DFT results

r²SCAN gives FMg2N in I41/amd (at 300 K) a lattice thermal conductivity κ_L of 15 W/(m K), a κ_L (isotopically pure) of 15 W/(m K), a lattice contribution to the thermal conductivity with 100 nm grains of 8.2 W/(m K), a lattice thermal diffusivity of 5.0 mm²/s, an isochoric heat capacity Cv of 2.94 MJ/(m³ K) and an anharmonic phonon line width in % of frequency (heat-capacity-weighted average) of 2.0. HSE06+SOC predicts that As2Ba2OSr2 in I4/mmm has an intrinsic S at T = 600 K (DOS scattering model) of -388 μV/K and an intrinsic S at T = 900 K (DOS scattering model) of -357 μV/K.